First-principles data

RbBaTaO4 (P2_1/m, monoclinic)
functional: r2SCAN+rVV10
enthalpy of formation: -2.86 eV/atom

TiRuAs (Ima2)
functional: DFT-r2SCAN
enthalpy of formation: -0.79 eV/atom

Ag3BeF5 (I4/mcm, tetragonal)
functional: DFT-r2SCAN
enthalpy of formation: -1.95 eV/atom

Fr2LiCeCl6 (Fm-3m)
functional: r2SCAN+U
enthalpy of formation: -2.42 eV/atom

Y4PtAl (F-43m, cubic)
functional: DFT-r2SCAN
enthalpy of formation: -0.68 eV/atom

CoGa2TeO8 (Cmmm)
functional: r2SCAN+U
enthalpy of formation: -1.51 eV/atom

CaYb(CN2)Cl2 (Cm, monoclinic)
functional: DFT-r2SCAN
enthalpy of formation: -1.74 eV/atom

Au3In2Sn (P21/m)
functional: DFT-r2SCAN
enthalpy of formation: -0.17 eV/atom